Computed values

elemental ruthenium
functional: DFT-PBE
average DOS within approximately ±0.2 eV of the Fermi level: 0.800 states/eV per atom
average electron speed at the Fermi level: 6.586 10⁵ m/s

PbB2SnO6 [R-3]
functional: MACE-MPA-0 (machine-learned potential)
incompressibility: 109 GPa

Cd4ZnSe5 [I-4m2]
functional: DFT-PBEsol
formation energy per atom: -0.57 eV atom⁻¹

Cd2Ti2P3Cl3 [C2/m], at 1.5 GPa
functional: PET-OMat-S+D3(BJ) (machine-learned potential)
cell volume per atom: 19.7 A^3/atom

Ga3AlAs4 [Cm, No. 8], ε_biax = -4.5% in the (010) plane
functional: DFT (LDA)
cell volume per atom: 21.1 A^3/atom

lithium gallium ditelluride [R3m, No. 160]
functional: rev-vdW-DF2
cell volume per atom: 30.2 A^3/atom

Ni2PtCuAl2 [P-4m2], at 20 GPa
functional: DFT-PBEsol
cell volume per atom: 13.4 A^3/atom

AlBNP [P-6m2, No. 187], ε_biax = -2% in the (0001) plane
functional: PBE+D3(BJ)
strain energy Es: 22.53 meV atom⁻¹
average in-plane stress (tensile positive): -13.45 GPa